{"compound": "tetragonal (P42/nmc) HfO2 with Al on 12.5% of the cation sites and compensating vacancies on 3.12% of the O sites, with the dopants filling adjacent cation planes in turn, normal to the polar phase's a axis", "system": "variable-cell relaxation to zero stress, Hf28Al4O62 supercell", "method": "LDA", "remark": "the same calculation in r2SCAN+rVV10 missed its lab check; the tetragonal cell is distorted, and is tetragonal only on average; the cell is held, and may deform if free", "mean static dielectric constant at fixed strain": 31.6, "smallest eigenvalue of the static εr tensor at zero strain change": 23.6, "intermediate principal value of the clamped static dielectric tensor": 33.9, "largest principal static dielectric constant at fixed strain": 37.4}
{"compound": "Al–Y co-doped polar o-phase HfO2 (Pca2_1) with Al on 6.25% and Y on 6.25% of cation sites, compensated by vacancies on 3.12% of O sites", "system": "zero external stress, random alloy modelled by one Hf28Al2Y2O62 SQS", "method": "HSE06", "remark": "the polar phase is strongly distorted; the cell is held, and may deform if free", "mean static dielectric constant at fixed strain": 25.8, "clamped static relative permittivity along a (long axis)": 18.8, "ε22^S (static)": 27.6, "clamped static relative permittivity along the polar axis c": 31.2}
{"compound": "monoclinic (P21/c) ZrO2 with V on 12.5% of the cation sites and N on 6.25% of the anion sites", "system": "stress-free, one quasi-random Zr28V4O60N4 cell", "method": "PBEsol", "mean static dielectric constant at fixed strain": 22.4, "smallest eigenvalue of the static εr tensor at zero strain change": 18.1, "intermediate principal value of the clamped static dielectric tensor": 24.3, "largest principal static dielectric constant at fixed strain": 24.8}
{"compound": "tetragonal (P42/nmc) Hf0.5Zr0.5O2 with Sb on 12.5% of the cation sites and compensating vacancies on 3.12% of the O sites", "system": "stress-free, one quasi-random Hf14Zr14Sb4O62 cell", "method": "HSE06", "remark": "the same calculation in r2SCAN+rVV10 missed its lab check; the tetragonal cell is distorted, and is tetragonal only on average", "mean static dielectric constant at fixed strain": 32.2, "smallest eigenvalue of the static εr tensor at zero strain change": 23.6, "intermediate principal value of the clamped static dielectric tensor": 33.9, "largest principal static dielectric constant at fixed strain": 39.2}
{"compound": "polar orthorhombic (Pca21) ZrO2 with Lu on 6.25% of the cation sites and Nb on 6.25% of the cation sites", "system": "stress-free, one quasi-random Zr28Lu2Nb2O64 cell", "method": "r2SCAN", "mean static dielectric constant at fixed strain": 26.6, "clamped static relative permittivity along a (long axis)": 22.4, "ε22^S (static)": 29.0, "clamped static relative permittivity along the polar axis c": 28.4}
{"compound": "Be-doped tetragonal (P42/nmc) Hf0.5Zr0.5O2 with Be on 9.38% of cation sites and compensating vacancies on 4.69% of O sites", "system": "zero external stress, random alloy modelled by one Zr15Hf14Be3O61 SQS", "method": "PBEsol", "remark": "the same calculation in r2SCAN+rVV10 missed its lab check; the tetragonal cell is distorted, and is tetragonal only on average", "mean static dielectric constant at fixed strain": 33.2, "smallest eigenvalue of the static εr tensor at zero strain change": 24.0, "intermediate principal value of the clamped static dielectric tensor": 33.3, "largest principal static dielectric constant at fixed strain": 42.2}
{"compound": "monoclinic (P21/c) ZrO2 with Bi on 18.8% of the cation sites and compensating vacancies on 4.69% of the O sites", "system": "stress-free, one quasi-random Zr26Bi6O61 cell", "method": "LDA", "mean static dielectric constant at fixed strain": 21.7, "smallest eigenvalue of the static εr tensor at zero strain change": 18.8, "intermediate principal value of the clamped static dielectric tensor": 22.7, "largest principal static dielectric constant at fixed strain": 23.5}
{"compound": "N-doped monoclinic Hf0.5Zr0.5O2 (P21/c) with N on 3.12% of anion sites and charge-compensating vacancies on 1.56% of O sites", "system": "epitaxially strained to the (001) plane of the polar phase at 0% biaxial strain, in its own lowest-energy orientation, single Hf16Zr16O61N2 SQS", "method": "LDA", "remark": "not checked against measurements", "mean static dielectric constant at fixed strain": 18.4, "clamped out-of-plane static dielectric constant with the long axis normal to the film and the 2-fold axis in-plane": 15.7, "average high-frequency dielectric constant ε∞": 5.24, "smallest eigenvalue of the static εr tensor at zero strain change": 15.5, "intermediate principal value of the clamped static dielectric tensor": 19.5, "largest principal static dielectric constant at fixed strain": 20.1}
{"compound": "anatase TiO2 with 1 Er for Ti and 1 Ta for Ti in 8 formula units", "system": "lowest arrangement found, stress-free, space group P1, the ideal anatase cell's axes a ≤ b, single domain at 0 K and fixed strain", "method": "LDA", "remark": "the same calculation in r2SCAN+rVV10 missed its lab check; a very soft mode makes the permittivity uncertain along one axis; the cell is polar, so this may be a frozen ferroelectric's response", "mean static dielectric constant ε0": 70.5, "static dielectric constant ε0 in the a direction": 51.0, "total (electronic + ionic) dielectric constant along b": 138, "static εr along c": 21.9}
{"compound": "polar orthorhombic (Pca21) ZrO2 with Ga on 6.25% of the cation sites and compensating vacancies on 1.56% of the O sites", "system": "(001) film at +3% biaxial strain, one quasi-random Zr30Ga2O63 cell", "method": "r2SCAN+rVV10", "remark": "not checked against measurements; the polar phase is strongly distorted", "mean static dielectric constant at fixed strain": 31.2, "through-thickness static dielectric constant at fixed strain": 35.8, "average high-frequency dielectric constant ε∞": 4.95, "clamped static relative permittivity along a (long axis)": 21.7, "ε22^S (static)": 36.2, "clamped static relative permittivity along the polar axis c": 35.8}
{"compound": "Sn:ZrO2, tetragonal P42/nmc, 3.12% cation-site substitution with 3.12% O-site vacancies that are not charge-compensated", "system": "zero external stress, random alloy modelled by one Zr31SnO62 SQS", "method": "HSE06", "remark": "the same calculation in r2SCAN+rVV10 missed its lab check", "mean static dielectric constant at fixed strain": 47.5, "smallest eigenvalue of the static εr tensor at zero strain change": 19.8, "intermediate principal value of the clamped static dielectric tensor": 57.0, "largest principal static dielectric constant at fixed strain": 65.7}
{"compound": "Be-doped tetragonal (P42/nmc) ZrO2 with Be on 3.12% of cation sites and compensating vacancies on 1.56% of O sites", "system": "zero external stress, random alloy modelled by one Zr31BeO63 SQS", "method": "r2SCAN", "remark": "the same calculation in r2SCAN+rVV10 missed its lab check; the cell is held, and may deform if free", "mean static dielectric constant at fixed strain": 47.6, "smallest eigenvalue of the static εr tensor at zero strain change": 19.7, "intermediate principal value of the clamped static dielectric tensor": 58.1, "largest principal static dielectric constant at fixed strain": 65.1}